DFT results

Crystal	Space group	Case	Functional	Remark	Result
Ti$_4$Zn$_3$Hg	I4/mmm	-	BEEF-vdW	-	DOS within ~0.2 eV of E$_F$ 0.872 states/eV per atom; spin polarization near the Fermi level -18.97 %; max. atomic spin moment m$_s$ 0.572 μB
Mo3Pb	Pm-3n	-	WC	-	DOS within ~0.2 eV of E$_F$ 0.634 states/eV per atom
Au$_3$Cu	I4/mmm	-	GGA-PBEsol	-	DOS within ~0.2 eV of E$_F$ 0.275 states/eV per atom; average Fermi velocity 11.19 10⁵ m/s
LaAgTe	P4/nmm	-	WC	-	DOS within ~0.2 eV of E$_F$ 0.263 states/eV per atom
C15 TaV$_2$	Fd$\bar{3}$m	-3% uniaxial strain along [110]	GGA-PBEsol	-	DOS within ~0.2 eV of E$_F$ 1.354 states/eV per atom; strain energy 3.611 meV per atom; axial stress under uniaxial loading (tensile positive) -3.462 GPa
HfCdZn	P4/nmm	on the lattice of HfAgZn	vdW-DF-cx	-	DOS within ~0.2 eV of E$_F$ 0.564 states/eV per atom
Nb$_3$MoRu$_2$	Cmmm	-	HSE	-	DOS within ~0.2 eV of E$_F$ 0.404 states/eV per atom; G$_{Hill}$ 115.5 GPa; modulus of elasticity (Hill average) 301.4 GPa; polycrystalline Poisson's ratio ν (Hill average) 0.304; polycrystalline P-wave velocity 6.378 km s⁻¹; polycrystalline transverse sound velocity 3.382 km s⁻¹
SrCo$_2$As$_2$	I4/mmm	-	GGA-PBEsol	-	DOS within ~0.2 eV of E$_F$ 0.731 states/eV per atom; spin polarization near the Fermi level 30.62 %; max. atomic spin moment m$_s$ 0.391 μB
Ba$_2$AuIn$_3$	Cm	+3% biaxial strain in the (001) plane	HSE	-	DOS within ~0.2 eV of E$_F$ 0.555 states/eV per atom; strain energy 11.82 meV per atom; average in-plane stress (tensile positive) 1.900 GPa
MgGdCu$_2$	Fm$\bar{3}$m	-	HSE	-	DOS within ~0.2 eV of E$_F$ 0.443 states/eV per atom; spin polarization near the Fermi level -7.29 %; G$_{Hill}$ 23.91 GPa; modulus of elasticity (Hill average) 63.85 GPa; elastic tensor component C$_{11}$ 99.90 GPa; elastic tensor component C$_{12}$ 46.97 GPa
Li$_5$Zn$_4$	P$\bar{3}$m1	-	AM05	-	DOS within ~0.2 eV of E$_F$ 0.339 states/eV per atom
MnP-type VS	-	+0.75% shear strain between [001] and [100]	HISS	-	DOS within ~0.2 eV of E$_F$ 0.327 states/eV per atom; strain energy 0.172 meV per atom; stress in shear 0.708 GPa
β-WB	-	-	r2SCAN+SOC	-	DOS within ~0.2 eV of E$_F$ 0.381 states/eV per atom; average Fermi velocity 6.686 10⁵ m/s
ZrNbW$_2$Ge$_2$	P4mm	-	r2SCAN+SOC	-	DOS within ~0.2 eV of E$_F$ 0.619 states/eV per atom
IrRh	P$\bar{6}$m2	-	r²SCAN	-	DOS within ~0.2 eV of E$_F$ 1.406 states/eV per atom; average Fermi velocity 4.292 10⁵ m/s; G$_{Hill}$ 131.1 GPa; modulus of elasticity (Hill average) 347.3 GPa; elastic tensor component C$_{11}$ 553.1 GPa; elastic tensor component C$_{12}$ 204.8 GPa
HfTiC$_2$	Pmmn	-	SG4	-	DOS within ~0.2 eV of E$_F$ 0.149 states/eV per atom
MoPt2-type CrNi$_2$	-	-	LDA	-	DOS within ~0.2 eV of E$_F$ 0.953 states/eV per atom; average Fermi velocity 2.810 10⁵ m/s
TiW	Fd$\bar{3}$m	on the lattice of VW	LDA	-	DOS within ~0.2 eV of E$_F$ 1.325 states/eV per atom; average Fermi velocity 4.709 10⁵ m/s
Ni$_5$SbTe$_2$	I4/mmm	-	vdW-DF-cx	-	DOS within ~0.2 eV of E$_F$ 0.706 states/eV per atom
AlLaSn	I4/mmm	-	HISS	doubtful: the average over energy may be far from the value at the Fermi level itself, and can even change the other way	DOS within ~0.2 eV of E$_F$ 0.454 states/eV per atom
Fe$_4$Al$_3$	I4/mmm	-	GGA-PBEsol	-	DOS within ~0.2 eV of E$_F$ 0.681 states/eV per atom; spin polarization near the Fermi level -20.27 %; max. atomic spin moment m$_s$ 2.108 μB
Ti$_3$IrAgIn$_3$	P$\bar{6}$	-	r²SCAN	doubtful: the average over energy may be far from the value at the Fermi level itself, and can even change the other way	DOS within ~0.2 eV of E$_F$ 0.725 states/eV per atom
MgYPdAg	R3m	on the lattice of MgLaPdAg	TM	-	DOS within ~0.2 eV of E$_F$ 0.640 states/eV per atom; average Fermi velocity 5.214 10⁵ m/s
Er$_2$BiN$_2$	I4/mmm	-	MGGAC	-	DOS within ~0.2 eV of E$_F$ 1.978 states/eV per atom; spin polarization near the Fermi level -81.55 %; max. atomic spin moment m$_s$ 2.933 μB